Calculated properties

bare (-111) surface of monoclinic ZrO2, surface O atom (bonded to 2 Zr, and to Si of the adsorbate; 0.1 Å above the adsorbate-free surface's top heavy atom) beside reacted SiMe3Cl (split into C3H9Si (on O) and Cl (on Zr)), adsorbed at a surface density of 0.75 × 10¹⁴ per cm² by r2SCAN+rVV10 (remark: other products may be lower) => shortest O–Zr bond length 2.17 Å, largest bond length d(O–Zr) 2.19 Å, d(O–Si_ads) 1.66 Å